ZrSi₂ (zirconium silicide) (space group Cmcm, No. 63) (off-stoichiometric, +0.2 at.% Si) was studied in RPBE + dilute-defect thermodynamics (remark: the same calculation in r2SCAN missed its lab check on diffusion in compounds; a lower path may exist), where its total effective barrier to diffusion via V_Zr in the a direction at 300 °C, formation and migration included equals 4.79 eV, its effective activation energy for diffusion along a via the Si antisite-vacancy pair at 300 °C (formation + migration) equals 2.84 eV, its effective activation energy for diffusion along a via the Zr antisite-vacancy pair at 300 °C (formation + migration) equals 8.09 eV, its effective activation energy for divacancy-mediated diffusion along the a axis at 300 °C (formation + migration) equals 3.84 eV and its Q_eff (E_f + Em) for diffusion via Zr interstitials, ∥ a, 300 °C equals 7.48 eV.